Computed values

- AuAgPdSn in P3m1: PET-OMat-S (machine-learned potential) lowest zone-center optical phonon frequency (negative if imaginary) 78.02 1/cm